With r2SCAN+rVV10, we obtain for a RuAl(110)/Pca2_1-Hf₀.₅Zr₀.₅O₂(001)/RuAl(110) heterostructure under short-circuit boundary conditions (8 cation planes thick, ordered alloy, CsCl-type RuAl strained to fit the film, abrupt single-domain model, polarization counted from cubic fluorite, polarized from bottom to top, with one O moved from the film's outermost layer into the electrode at the bottom interface, one per 79 Å², neutral cell) (remark: not checked against measurements) a number of electrons that the defect gives the bottom electrode's own atoms (Bader) of -0.58, a number of electrons that the defect gives the top electrode's own atoms (Bader) of 0.21, a Bader charge of the moved O of -1.42 e and a depth of the moved O past the electrode's first metal plane of 0.88 Å.